DFT results

When a (0001)-cut slab of B4 (wurtzite, P63mc) AlN with 7 cationic layers and vacuum on both sides (2×2 supercell, 3 × (OH⁻ on the +P face, H⁺ on the −P face), 1 Y_Al per 33 Å² cell in the middle layers) is calculated with LDA on r2SCAN+rVV10 geometries (remark: not checked against measurements), the solution energy (taking up rock-salt YN and giving off wurtzite AlN) is 2.358 eV per Y.
When the homogeneous gas reaction Sn(CH3)4 + Cl → Sn(CH2)(CH3)3 + HCl (abstraction by Cl) is calculated with r2SCAN-D4//ωB97X-D3(BJ), the reaction enthalpy ΔHr (298 K) is -18.1 kJ/mol.
When the gas-phase RuH2Cl2···AlH3 adduct formed prior to ligand exchange to RuH3Cl and AlH2Cl (triplet spin state) is calculated with PBE0-D3(BJ)//ωB97X-D3(BJ) (remark: not checked against measurements), the ΔH_298 with respect to the isolated reactants is -91.8 kJ/mol.
When HCOOH* dissociation into HCO* and OH* on Rh(211) with 9.4 preadsorbed CO per nm² (simulation cell of 1.07 nm² in the surface plane) is calculated with harmonic transition-state theory on optB88-vdW//rev-vdW-DF2 (remark: the same calculation in rev-vdW-DF2 missed its lab check on clean surfaces' barriers), the log10(kf/s⁻¹) at 200 °C is -7.6, the log10(kf/s⁻¹) at 300 °C is -4.1, the log10(kf/s⁻¹) at 400 °C is -1.7, the base-10 logarithm of the per-site reverse rate constant in s⁻¹ at 300 °C and unit coverages is 1.5 and the log10 of the reactive sticking probability at 300 °C, assuming no blocking by the layer is -14.4.
We ran PBE0-D3(BJ)/SMD//B3LYP-D4 on the aqueous cleavage of the Si-N bond of SiCl(OH)2-NHSiH3 (a cluster model of nitride with leftover Cl) by HF with HCl (reactants plus 3 explicit H2O, preformed etchant complex conc. 1 M, associative mechanism) (remark: this method missed its lab check; ωB97M-V's Si-N barriers are far below those from measured etch rates) and found that its largest free energy barrier at 25 °C measured from the reactants or any preceding minimum is 43.8 kJ/mol and its lg(k/s⁻¹) per bond from Eyring theory at 25 °C and c(preassociated etchant) = 1 mol/L is 5.1.
We ran dielectric-dependent range-separated hybrid r2SCAN on Ag_Sn in free-standing monolayer SnO (remark: the defect holds the carrier little better than the perfect sheet does; a charge is only barely stable; such values missed their lab check) and found that its E(+1/0) - E_VBM is 0.93 eV, its E_CBM - E(+1/0) is 4.69 eV and its position of the +1/0 defect transition level relative to E_vac is -6.12 eV.
When the aqueous cleavage of the Ge-H bond of Ge(GeH3)3-H (a cluster model of germanium) by F⁻ with NH4⁺ (3 further explicit waters, etchant at 1 mol/L, its parts already together, direct path with no adduct) is calculated with r2SCAN-D4/SMD//B3LYP-D4 (remark: this method missed its lab check; ωB97M-V's barriers for Ge and SiGe are far above those from measured etch rates), the largest free energy barrier at 25 °C measured from the reactants or any preceding minimum is 134.3 kJ/mol and the lg(k/s⁻¹) per bond from Eyring theory at 25 °C and c(preassociated etchant) = 1 mol/L is -10.7.
We ran r2SCAN+rVV10 on bare anatase TiO2(101) (remark: a thin slab's edges, which may be those of its other face) and found that its conduction band minimum relative to the vacuum level is -4.99 eV.
We ran HSE06 on r2SCAN geometries on the recoil ejection of H from the surface of GaAs(100)-(2×2), ending in As dimers with one H each (topmost H, bonded to 1 surface As atom, initial velocity along the outward normal, 1.28 nm² supercell, T = 0 K) (remark: not checked against measurements) and found that its E_removal (neutral H to infinite separation, unrelaxed) is 3.12 eV.
When an Al_Si-v_O pair in zircon-type HfSiO4 (charge 0, spin 1/2, about Cs symmetry, nucleus: O with 1 Al at 1.72 Å and 2 Hf at 2.11 to 2.13 Å, 1.72 Å from the atom with the most spin) is calculated with DD-PBE0 on HSE06 geometries, the a_iso(¹⁷O) is -35.5 MHz, the ¹⁷O dipolar hyperfine coupling T (A∥ = a_iso + 2T) is -8.26 MHz and the atomic spin population (Voronoi partitioning) is 0.055 electrons.
We ran rev-vdW-DF2 on SiBr2 adsorbed on Si-terminated NbSi2(10-12) precovered with 15.6 Si per nm² (1.53 nm² cell) (remark: this method missed its lab check on clean surfaces; the surface itself rearranges; an adsorbed state may be short-lived; the layer has a lower arrangement that the search missed; the layer is metastable) and found that its adsorption energy E_ads (negative = bound) is -2.54 eV.
We ran ωB97X-D3(BJ) on the pre-reaction complex of the gas-phase protolysis Ta(CH3O)4(OH) + H2O → Ta(CH3O)3(OH)2 + CH3OH (singlet state) and found that its H–O distance (bond formed in the reaction) is 2.65 Å and its Mayer bond order (MBO) of the H–O bond created during the reaction is 0.00.
We ran harmonic transition-state theory on RPBE//rev-vdW-DF2 on Cl loss from adsorbed SiCl4 to give SiCl3* and Cl* on the Co/Si termination of CoSi(100) after preadsorption of 3.4 CH2CHCH2/nm² (simulation cell of 1.17 nm² in the surface plane) (remark: the layer rearranges into a higher form than its reference, and a lower one may exist; may be too fast, as any rise to the separated fragments isn't counted; the reactant is unbound in this method, so this means little) and found that its log10(kf/s⁻¹) at 200 °C is -8.0, its log10(kf/s⁻¹) at 300 °C is -4.4 and its log10(kf/s⁻¹) at 400 °C is -1.8.
When a Fe_i center in Al8SbAs7 (F-43m) (alloy with an ordered atomic arrangement) is calculated with DD-RSH-CAM (remark: a lower state may be missing; this method missed its lab check on levels), the ZPL (e⁻ capture at q = +2) is 1.00 eV, the reorganization energy for electron capture by the q = +2 defect is 0.47 eV, the Eem (radiative e⁻ capture, initial charge +2) is 0.53 eV and the emission FWHM at 300 K for electron capture in charge state +2 is 0.38 eV.
When Be on Al's site in α-Al2O3 (R-3c) (charge 0, spin 1/2, about C1 symmetry, nucleus: O with 3 Al at 1.79 to 1.86 Å, 2.7 Å from the atom with the most spin) is calculated with hybrid DFT (HSE06), the integrated p spin density inside the atomic PAW sphere is 0.022 electrons.
When a Li_Al-Zn_Al pair in AlN (charge -1, spin 1, about Cs symmetry, nucleus: Al with 4 N at 1.86 to 1.91 Å, 4.63 Å from the atom with the most spin, mean of 4 alike) is calculated with PBEsol on HSE06 geometries, the ²⁷Al quadrupolar coupling constant is 4.41 MHz and the atomic spin population (Voronoi partitioning) is 0.002 electrons.
We ran r2SCAN+rVV10 on the reaction 1/2 O2(g) → O(surface) on O-covered CoSi2(111), Si-Co-Si trilayer terminated (8.2 O per nm², starting from the bare surface) (lateral cell area of 1.10 nm²) (remark: not checked against measurements; a rebuilt layer, which a real surface needn't reach) and found that its cumulative average reaction energy up to this coverage, starting from zero is -3.88 eV and its mean energy of reaction for raising the coverage from 3.6 per nm² to this value is -4.03 eV.
We ran transition-state theory on HSE06-D3(BJ)//r2SCAN+rVV10 with a ωB97M-V cluster correction on the reaction SiH3CH3(g) → SiH3* + CH3* (dissociative adsorption) at the two atoms of the upper terrace's last dimer (bare Si and bare Si) on otherwise hydrogen-covered silicon (001)-(2×1) surface with SB steps in the rebonded configuration (4.73 nm² slab cell) (remark: r2SCAN+rVV10 missed its lab check on barriers; a bare dimer is flat rather than buckled in some state) and found that its log₁₀ of the first-order rate constant for reaction from the adsorbed state, in s⁻¹, at 800 °C is 6.1 and its log₁₀ of the first-order rate constant for reaction from the adsorbed state, in s⁻¹, at 1000 °C is 7.1.
We ran hybrid DFT (HSE06) on Ta on Zr's site next to interstitial H in monoclinic ZrO2 (P21/c) (charge -1, spin 1/2, about C1 symmetry, nucleus: O with 3 Zr at 2.15 to 2.20 Å, 1 H at 2.25 Å and 1 Ta at 2.25 Å, 2.25 Å from the atom with the most spin) and found that its a_iso(¹⁷O) is 2.21 MHz, its ¹⁷O dipolar hyperfine coupling T (A∥ = a_iso + 2T) is -2.29 MHz, its eQV_zz/h at the ¹⁷O nucleus is 0.86 MHz, its electric field gradient asymmetry parameter is 0.88 and its atomic spin population (Voronoi partitioning) is 0.021 electrons.
When CH2CHCH2-precovered Mo(110) (2.7 CH2CHCH2 per nm²) with adsorbed CH3CH(CH3)OH (simulation cell of 1.12 nm² in the surface plane) is calculated with rev-vdW-DF2, the net Bader charge of the adsorbate is -0.06 e, the ΔΦ_ads is -0.47 eV and the highest harmonic vibrational frequency of the adsorbate is 3380 1/cm.
When vacancy-assisted Zn migration in Mo2C (Pbcn) (Mo-site substitution plus Mo vacancy, a < c < b cell convention) is calculated with DFT (r2SCAN), the QTAIM (Bader) net atomic charge of Zn at the saddle point is 0.57 e, the Zn magnetic moment at the saddle point is 0 μB, the relaxation volume at the saddle point is -8.4 Å³, the nearest zinc-carbon distance at the transition state is 2.14 Å and the nearest zinc-molybdenum distance at the transition state is 2.74 Å.
We ran PBEsol on HSE06 geometries on an N dangling bond (backed by three Ga) (charge 0; spin moment 1 μB; 1.2 Å into the Al0.25Ga0.75N from the interface at the N face (000-1) of Al0.25Ga0.75N; nearest its centre are N at 0.0 Å, Ga at 1.9 Å and Ga at 1.9 Å) in a stack of Al2O3 on Al0.25Ga0.75N(0001) (remark: atoms' shifts narrowly missed their lab check; one small model of the interface; the glass has partly ordered) and found that its initial-state N 1s binding energy shift due to the defect, for a single atom 3.3 Å from the defect centre is 0.00 eV, its initial-state O 1s binding energy shift due to the defect, for a single atom 3.5 Å from the defect centre is -0.10 eV, its initial-state O 1s binding energy shift due to the defect, for a single atom 3.6 Å from the defect centre is -0.10 eV and its initial-state O 1s binding energy shift due to the defect, for a single atom 3.7 Å from the defect centre is -0.10 eV.
When B3-type ZnO with cation-site occupancies of 8.33% Na and 8.33% Sc (fully relaxed Zn40Na4Sc4O48 supercell, one special quasi-random structure) is calculated with DFT-PBEsol (remark: not checked against measurements), the a-axis length is 4.601 Å.
We ran r2SCAN-D4/SMD//B3LYP-D4 on the GeF3-OSiH3 + H3O⁺ acid hydrolysis reaction (aqueous, Ge-O cleavage, SiGe oxide cluster model) (3 additional explicit H₂O, etchant at 1 mol L⁻¹, associative reaction path) (remark: this method missed its lab check) and found that its largest free energy barrier at 25 °C measured from the reactants or any preceding minimum is 51.0 kJ/mol and its log10 of the Eyring rate constant per bond (s⁻¹) at 25 °C and 1 M etchant is 3.9.